Crystal	Space group	Theory	Result
AsRuSc	P-62m, no. 189	r2SCAN	Ru–As nearest-neighbor distance 2.48 Å; Sc–As nearest-neighbor distance 2.74 Å
CuNi₂Y	R-3m, no. 166	r2SCAN	Ni–Cu nearest-neighbor distance 2.38 Å; Y–Ni nearest-neighbor distance 2.66 Å